{"compound": "orthorhombic As2GaK2Na", "space_group": "Ibam, #72", "method": "r²SCANh", "high-frequency dielectric constant": 6.18, "wavenumber of the lowest optical phonon at the Γ point [1/cm]": 77, "highest phonon frequency at Γ with the non-analytical term correction [1/cm]": 236}
{"compound": "orthorhombic La3Ni4", "space_group": "Cmcm, #63", "method": "r²SCAN+rVV10, for its lowest face", "E_surf [J m-2]": 0.98, "work function [eV]": 2.75}
{"compound": "orthorhombic NiPd2Te2", "space_group": "Ibam, #72", "method": "PBEsol", "shear elastic modulus [GPa]": 32, "Young's modulus of elasticity [GPa]": 87}
{"compound": "calcite-type BInO3", "method": "r2SCAN", "shear elastic modulus [GPa]": 77, "Young's modulus of elasticity [GPa]": 202}
{"compound": "Bi4Te5S", "space_group": "Cm", "method": "r²SCAN+rVV10", "ΔH_f [eV/atom]": -0.27}
{"compound": "Ca3Al3N5", "space_group": "P-1", "method": "r2SCAN", "high-frequency dielectric constant ε_∞ (r2SCAN)": 4.80}
{"compound": "orthorhombic O4PtV", "space_group": "Cmmm, #65", "system": "temperature: 300", "method": "Boltzmann equation in r²SCAN+U", "remark": "without scattering by spins", "directionally averaged κ_L at 300 K (BTE, r2SCAN+U) [W/(m K)]": 47.42, "κ_lat along the lowest-conductivity axis (T = 300 K, BTE, r²SCAN+U) [W/(m K)]": 32.26, "κ_lat anisotropy ratio (max/min) at 300 K from BTE calculations using r2SCAN with a Hubbard U correction": 2.33}
{"compound": "ilmenite-type CuO3V", "space_group": "R-3, #148", "method": "r²SCAN+U+rVV10", "net spin moment [μB per atom]": 0.00}
{"compound": "cubic MgNi4Pt", "space_group": "F-43m, #216", "method": "r2SCAN", "K_0 [GPa]": 180}
{"compound": "monoclinic Ag2GeMgS4", "space_group": "Pc, #7", "system": "temperature: 300", "method": "r2SCAN", "lattice thermal conductivity along [001] at 300 K obtained by solving the BTE with r2SCAN force constants [W/(m K)]": 0.58}
{"compound": "cubic Nb3Sb2Te5", "space_group": "I-43m, #217", "system": "temperature: 300", "method": "Boltzmann equation in the hybrid HSE06", "mean phonon thermal conductivity at 300 K from Boltzmann transport with the HSE06 hybrid functional [W/(m K)]": 11.71, "lattice contribution to the thermal conductivity at 300 K, minimized over direction (Boltzmann equation, HSE06 hybrid functional) [W/(m K)]": 11.71, "lattice thermal conductivity anisotropy ratio κ_max/κ_min at 300 K (BTE, HSE06)": 1.00, "average fractional linewidth Γ/ω at T = 300 K from the HSE06 phonon BTE [%]": 0.40, "wave-like tunneling fraction of κ_L at 300 K from the Boltzmann transport equation with HSE06 [%]": 2.00}
{"compound": "Ca3RhGa3", "space_group": "Imm2", "method": "r2SCAN", "V/N [Å³/atom]": 24.1}
{"compound": "antifluorite Be2C", "method": "HSE06", "calculated energy band gap [eV]": 1.91}
{"compound": "orthorhombic Ag5Ga5Sr2", "space_group": "Pmmm, #47", "method": "r2SCAN", "shear elastic modulus [GPa]": 35, "Young's modulus of elasticity [GPa]": 89}
{"compound": "rhombohedral N2Nb3", "space_group": "R-3c, #167", "system": "temperature: 300", "method": "Boltzmann equation in PET-MAD, on a structure that the potential relaxed and DFT didn't", "remark": "without scattering by electrons; metallic, and in good metals electrons carry most of the heat; the lattice part leaves out scattering by electrons, so may be too high", "κ_L along b at 300 K (BTE, MLIP) [W/(m K)]": 40.51, "lattice thermal conductivity along the c axis at 300 K (BTE, MLIP) [W/(m K)]": 45.18}
{"compound": "orthorhombic CoOs", "space_group": "Pmma, #51", "method": "r2SCAN", "maximum magnetic moment on an individual atom [Bohr magnetons]": 1.40, "μ_0M_s [T]": 0.00, "absolute value of the spin polarization at E_F [%]": 0.00, "min(E_non-FM) − E_FM [meV per magnetic atom]": -7}